Calculated properties

[HSE06] silicon vacancy (V_Si) in the vicinity of the Si(111)-SiO2 interface, 0.7 Å deep in the Si from interface 2, site with 1 O and 3 Si bonds (remark: one site in one model; not converged with the cell's size; this method missed its lab check): charge transition level above the Si VBM for 0 → -1, at the fixed geometry of the initial charge state = 1.06 eV, ionic relaxation energy in charge state -1 after a vertical transition from charge state 0 = 0.17 eV, charge transition level above the Si VBM for -1 → 0, at the fixed geometry of the initial charge state = 0.71 eV, ionic relaxation energy in charge state 0 after a vertical transition from charge state -1 = 0.18 eV, configuration-coordinate difference ΔQ between the 0 and -1 charge states = 1.6 amu^½ Å
[HSE06] silicon vacancy (V_Si) in the vicinity of the Si(001)-HfSiO4 interface, Si side of interface 1 (upper Si(001) face adjoining HfSiO4), depth 8.6 Å, site with 4 Si neighbors (remark: one site in one model; this method missed its lab check): charge transition level above the Si VBM for +1 → 0, at the fixed geometry of the initial charge state = 0.39 eV, ionic relaxation energy in charge state 0 after a vertical transition from charge state +1 = 0.28 eV, configuration-coordinate difference ΔQ between the +1 and 0 charge states = 6.2 amu^½ Å
[HSE06] silicon vacancy (V_Si) in the vicinity of the Si(111)-Si3N4 interface, 7.0 Å into the Si from interface 1, at a site bonded to 4 Si (remark: one site in one model; one charge is only metastable; this method missed its lab check): charge transition level above the Si VBM for +1 → 0, at the fixed geometry of the initial charge state = 0.21 eV, ionic relaxation energy in charge state 0 after a vertical transition from charge state +1 = 0.28 eV, configuration-coordinate difference ΔQ between the +1 and 0 charge states = 4.9 amu^½ Å
[HSE06] silicon vacancy (V_Si) in the vicinity of the Si(001)-HfO2 interface, 1.6 Å into the Si from interface 2, the lower (001) face of Si against HfO2, at a site bonded to 4 Si (remark: one site in one model; includes a wider rearrangement of the stack; a charge may be bound only by the small cell; this method missed its lab check; includes rebonding): charge transition level above the Si VBM for -2 → -1, at the fixed geometry of the initial charge state = 0.62 eV, ionic relaxation energy in charge state -1 after a vertical transition from charge state -2 = 0.40 eV, configuration-coordinate difference ΔQ between the -1 and -2 charge states = 3.7 amu^½ Å